## low-density amorphous InGaZnO4 (4.75 g/cm³), Zn atom (bonded to 4 O; 3.44 Å from the defect) at an O vacancy with one H 4.3 Å away (charge +1; as H on metal; the missing O was bonded to 2 In and 1 Ga; the metals nearest to the vacant site are Ga at 1.9 Å, In at 2.4 Å, In at 2.9 Å, Zn at 3.3 Å and Zn at 4.0 Å)
r²SCAN results
remark: not checked against measurements; a learned potential made the glass; without the cell's charged background, about 0.2 eV higher per unit of positive charge; with the core hole its sign may differ
initial-state Zn 1s binding energy relative to the average for zinc in the defect-free film: -0.15 eV
Zn 1s binding energy shift without final-state effects, relative to the same atom in the absence of the defect: 0.58 eV

## the reaction cyclo[CH(SiI3)CHCHCHCH]* → cyclo[CH(SiI2)CHCHCHCH]* + I* on Ni/Si-terminated NiSi(010) (axes b < a < c)
harmonic transition-state theory on r2SCAN+rVV10//rev-vdW-DF2 results
remark: the same calculation in rev-vdW-DF2 missed its lab check on barriers; a bond is so stretched that an adsorbate may be little more than its pieces
log₁₀(k_−1/s⁻¹), reverse step, per site with θ = 1 for each reacting adsorbate, T = 300 °C: -6.7

## bond scission (CH3)3CNH2(a) → (CH3)3CNH(a) + H(a) on Mo(110) with an ethylbenzene adlayer of 1.7 molecules/nm², 1.75 nm² cell, PhEt: ethylbenzene
harmonic transition-state theory on optB88-vdW//rev-vdW-DF2 results
remark: the same calculation in rev-vdW-DF2 missed its lab check on clean surfaces' barriers; the barrier may be too high, as the path starts above the reactants' lowest state; the layer rearranges into a higher form than its reference, and a lower one may exist; the search may have missed a lower arrangement of the layer; may be too fast, as any rise to the separated fragments isn't counted
log₁₀ of the forward rate constant kf (s⁻¹) at 200 °C: 3.7
log₁₀ of the forward rate constant kf (s⁻¹) at 300 °C: 5.3
log₁₀ of the forward rate constant kf (s⁻¹) at 400 °C: 6.4

## initial complex formed between Al(C2H5)2(NH2) and NH3 in the gas phase before protolytic cleavage to Al(C2H5)(NH2)2 and C2H6, singlet state
PW6B95-D3(BJ)//ωB97X-D3(BJ) results
remark: not checked against measurements
ΔH_298 with respect to the isolated reactants: -81.6 kJ mol⁻¹